Computed values

Compound & Symmetry & Theory & Mean Y Bader volume [Å^3] & Mean Cu Bader volume [Å^3] & Mean Ge Bader volume [Å^3] \\
\hline
Y$_{3}$CuGe$_{2}$ (yttrium copper germanide) & Pnma, No. 62 & DFT-r2SCAN & 17.6 & 20.6 & 31.7 \\